Simulation summary

According to optB88-vdW//rev-vdW-DF2, Ni(111) with adsorbed CO (remark: the same calculation in rev-vdW-DF2 missed its lab check) has an E_ad (negative = bound) of -1.93 eV and a formation energy relative to CH4(g), H2O(g) and H2(g) of 0.70 eV. According to r²SCAN-D4//PBE0-D3(BJ), the gas-phase reaction WF6(OMe2) → WF6 + Me2O (remark: this method missed its lab check; a ligand is only loosely held) has a DH_298 (bond dissociation enthalpy) of 8.5 kJ mol⁻¹.